crystal  symmetry  system  theory  result
Ga₃AlO₆  R3, #146  Zn substituting for Ga (Zn_Ga) (site 1 of 3), 1-in-12 replacement  r2SCAN  a-axis length 4.937 angstrom; cell length c 13.34 angstrom; mean dopant–neighbour distance over the 6 closest atoms 2.054 angstrom; volume change per atom 0.416 %
ZrTa₃C₄  P2₁/m, #11  -  PBE  a-axis length 7.841 angstrom; unit-cell edge length b 3.199 angstrom; cell length c 7.850 angstrom; density 12.20 g/cc; mean nearest-neighbour distance 2.237 angstrom; conventional unit cell angle β 109.5 °
In₂SeS  P6₃mc, #186  -  PBE+D3(BJ)  a-axis length 3.955 angstrom; cell length c 16.49 angstrom; density 5.064 g/cc; mean nearest-neighbour distance 2.598 angstrom; average interlayer spacing 8.245 angstrom
MgZnO₂  R3̄m, #166  N substituting for O (N_O), 1-in-14 replacement  PBEsol  a-axis length 3.013 angstrom; cell length c 14.61 angstrom; mean dopant–neighbour distance over the 6 closest atoms 2.110 angstrom; volume change per atom 0.406 %
YAlO₃  R3, #146  -  PBE  a-axis length 5.198 angstrom; cell length c 15.80 angstrom
Mg2PtSi  -  (10-10) film, about 7 Å thick (on the ordered crystal's own axes)  PBEsol  a-axis length 4.272 angstrom; unit-cell edge length b 8.474 angstrom; mean nearest-neighbour distance 2.537 angstrom; vertical distance between the top and bottom atoms 5.978 angstrom
B₄N₃P  Cm, #8  -  PBEsol  a-axis length 10.21 angstrom; unit-cell edge length b 2.704 angstrom; cell length c 4.748 angstrom; density 3.319 g/cc; mean nearest-neighbour distance 1.626 angstrom; conventional unit cell angle β 117.5 °
WMoC  I4̄m2, #119  -  r2SCAN  a-axis length 4.297 angstrom; cell length c 7.995 angstrom